r2SCAN predicts that HgNa2Pb (space group P6_3/mmc) has an E_form of -0.25 eV per atom.

r2SCAN predicts that InNiSn2 (space group P4/nmm) has a ρ_calc of 7.80 g/cm3, a cohesion energy of 3.50 eV per atom and a density of states at the Fermi level of 0.36 per eV per atom.

r²SCAN+rVV10 predicts that Au3Bi2CsRb2 (space group P6_3/mmc) has a rigidity modulus of 6 GPa and a Young's modulus of 17 GPa.

r²SCAN+U+rVV10 gives LiTl2FeCl6 (space group P-3m1) a largest atomic magnetic moment of 4.05 μ_B, a Js of 0.00 T and an energy by which FM order is favored over the best competing order of -7 meV per magnetic atom.